Calculated properties

With scalar-relativistic r2SCAN, we obtain for an isolated neutral Fe–Pd atom pair (lowest electronic state found, classical scattering by the repulsive part of the potential, Pd striking Fe at rest, by laboratory energy) (remark: not checked against measurements) a cross-section for nuclear stopping at an energy of 291 eV of 505 eV Å², a cross-section for nuclear stopping at an energy of 872 eV of 960 eV Å², a cross-section for nuclear stopping at an energy of 2906 eV of 1810 eV Å² and a cross-section for nuclear stopping at an energy of 8717 eV of 2940 eV Å².
With scalar-relativistic r2SCAN, we obtain for an isolated neutral Li–Ni atom pair (lowest electronic state found, classical scattering by the repulsive part of the potential, Li striking Ni at rest, by laboratory energy) (remark: not checked against measurements) a cross-section for nuclear stopping at an energy of 112 eV of 29.9 eV Å², a cross-section for nuclear stopping at an energy of 335 eV of 46.3 eV Å², a cross-section for nuclear stopping at an energy of 1118 eV of 63.6 eV Å² and a cross-section for nuclear stopping at an energy of 3355 eV of 73.9 eV Å².
Calculations on a pair of neutral Mo atoms in vacuum (lowest electronic state found, classical scattering by the repulsive part of the potential, Mo striking Mo at rest, by laboratory energy) with scalar-relativistic r2SCAN (remark: not checked against measurements) yield a cross-section for nuclear stopping at an energy of 200 eV of 435 eV Å², a cross-section for nuclear stopping at an energy of 600 eV of 888 eV Å², a cross-section for nuclear stopping at an energy of 2000 eV of 1740 eV Å² and a cross-section for nuclear stopping at an energy of 6000 eV of 2750 eV Å².
With scalar-relativistic r2SCAN, we obtain for an isolated pair of neutral Ca and Re atoms (lowest electronic state found, classical scattering by the repulsive part of the potential, Ca striking Re at rest, by laboratory energy) (remark: not checked against measurements) a cross-section for nuclear stopping at an energy of 122 eV of 147 eV Å², a cross-section for nuclear stopping at an energy of 365 eV of 280 eV Å², a cross-section for nuclear stopping at an energy of 1215 eV of 520 eV Å² and a cross-section for nuclear stopping at an energy of 3646 eV of 820 eV Å².
Calculations on an isolated pair of neutral H and Al atoms (lowest electronic state found, classical scattering by the repulsive part of the potential, H striking Al at rest, by laboratory energy) with scalar-relativistic r2SCAN (remark: not checked against measurements) yield a cross-section for nuclear stopping at an energy of 104 eV of 4.62 eV Å², a cross-section for nuclear stopping at an energy of 311 eV of 4.87 eV Å² and a cross-section for nuclear stopping at an energy of 1037 eV of 4.54 eV Å².
With scalar-relativistic r2SCAN, we obtain for a pair of neutral Li atoms in vacuum (lowest electronic state found, classical scattering by the repulsive part of the potential, Li striking Li at rest, by laboratory energy) (remark: not checked against measurements) a cross-section for nuclear stopping at an energy of 200 eV of 60.6 eV Å², a cross-section for nuclear stopping at an energy of 600 eV of 63.6 eV Å² and a cross-section for nuclear stopping at an energy of 2000 eV of 49.0 eV Å².
With scalar-relativistic r2SCAN, we obtain for an isolated neutral B–La atom pair (lowest electronic state found, classical scattering by the repulsive part of the potential, B striking La at rest, by laboratory energy) (remark: not checked against measurements) a cross-section for nuclear stopping at an energy of 108 eV of 40.8 eV Å², a cross-section for nuclear stopping at an energy of 323 eV of 68.2 eV Å², a cross-section for nuclear stopping at an energy of 1078 eV of 105 eV Å² and a cross-section for nuclear stopping at an energy of 3233 eV of 134 eV Å².
Calculations on an isolated pair of neutral Sc and Bi atoms (lowest electronic state found, classical scattering by the repulsive part of the potential, Sc striking Bi at rest, by laboratory energy) with scalar-relativistic r2SCAN (remark: not checked against measurements) yield a cross-section for nuclear stopping at an energy of 122 eV of 182 eV Å², a cross-section for nuclear stopping at an energy of 365 eV of 330 eV Å², a cross-section for nuclear stopping at an energy of 1215 eV of 584 eV Å² and a cross-section for nuclear stopping at an energy of 3645 eV of 917 eV Å².
With scalar-relativistic r2SCAN, we obtain for an isolated neutral La–Pt atom pair (lowest electronic state found, classical scattering by the repulsive part of the potential, Pt striking La at rest, by laboratory energy) (remark: not checked against measurements) a cross-section for nuclear stopping at an energy of 240 eV of 638 eV Å², a cross-section for nuclear stopping at an energy of 721 eV of 1320 eV Å², a cross-section for nuclear stopping at an energy of 2404 eV of 2640 eV Å² and a cross-section for nuclear stopping at an energy of 7213 eV of 4480 eV Å².
With scalar-relativistic r2SCAN, we obtain for an isolated pair of neutral He and Te atoms (lowest electronic state found, classical scattering by the repulsive part of the potential, He striking Te at rest, by laboratory energy) (remark: not checked against measurements) a cross-section for nuclear stopping at an energy of 103 eV of 11.1 eV Å², a cross-section for nuclear stopping at an energy of 309 eV of 16.8 eV Å², a cross-section for nuclear stopping at an energy of 1031 eV of 22.4 eV Å² and a cross-section for nuclear stopping at an energy of 3094 eV of 25.1 eV Å².
With scalar-relativistic r2SCAN, we obtain for an isolated neutral He–Br atom pair (lowest electronic state found, classical scattering by the repulsive part of the potential, Br striking He at rest, by laboratory energy) (remark: not checked against measurements) a cross-section for nuclear stopping at an energy of 2096 eV of 277 eV Å², a cross-section for nuclear stopping at an energy of 6289 eV of 407 eV Å², a cross-section for nuclear stopping at an energy of 20963 eV of 501 eV Å² and a cross-section for nuclear stopping at an energy of 62889 eV of 536 eV Å².
With scalar-relativistic r2SCAN, we obtain for an isolated neutral Ar–Hf atom pair (lowest electronic state found, classical scattering by the repulsive part of the potential, Ar striking Hf at rest, by laboratory energy) (remark: not checked against measurements) a cross-section for nuclear stopping at an energy of 122 eV of 158 eV Å², a cross-section for nuclear stopping at an energy of 367 eV of 285 eV Å², a cross-section for nuclear stopping at an energy of 1224 eV of 503 eV Å² and a cross-section for nuclear stopping at an energy of 3671 eV of 781 eV Å².
Calculations on an isolated neutral Ar–Nb atom pair (lowest electronic state found, classical scattering by the repulsive part of the potential, Nb striking Ar at rest, by laboratory energy) with scalar-relativistic r2SCAN (remark: not checked against measurements) yield a cross-section for nuclear stopping at an energy of 333 eV of 585 eV Å², a cross-section for nuclear stopping at an energy of 998 eV of 1040 eV Å², a cross-section for nuclear stopping at an energy of 3326 eV of 1750 eV Å² and a cross-section for nuclear stopping at an energy of 9977 eV of 2510 eV Å².
With scalar-relativistic r2SCAN, we obtain for an isolated neutral N–Te atom pair (lowest electronic state found, classical scattering by the repulsive part of the potential, Te striking N at rest, by laboratory energy) (remark: not checked against measurements) a cross-section for nuclear stopping at an energy of 1011 eV of 560 eV Å², a cross-section for nuclear stopping at an energy of 3033 eV of 964 eV Å², a cross-section for nuclear stopping at an energy of 10110 eV of 1540 eV Å² and a cross-section for nuclear stopping at an energy of 30329 eV of 2050 eV Å².
With scalar-relativistic r2SCAN, we obtain for an isolated neutral Pd–Pt atom pair (lowest electronic state found, classical scattering by the repulsive part of the potential, Pd striking Pt at rest, by laboratory energy) (remark: not checked against measurements) a cross-section for nuclear stopping at an energy of 155 eV of 369 eV Å², a cross-section for nuclear stopping at an energy of 464 eV of 734 eV Å², a cross-section for nuclear stopping at an energy of 1546 eV of 1450 eV Å² and a cross-section for nuclear stopping at an energy of 4637 eV of 2470 eV Å².
With scalar-relativistic r2SCAN, we obtain for an isolated neutral Co–Ir atom pair (lowest electronic state found, classical scattering by the repulsive part of the potential, Ir striking Co at rest, by laboratory energy) (remark: not checked against measurements) a cross-section for nuclear stopping at an energy of 426 eV of 618 eV Å², a cross-section for nuclear stopping at an energy of 1278 eV of 1230 eV Å², a cross-section for nuclear stopping at an energy of 4262 eV of 2410 eV Å² and a cross-section for nuclear stopping at an energy of 12785 eV of 4080 eV Å².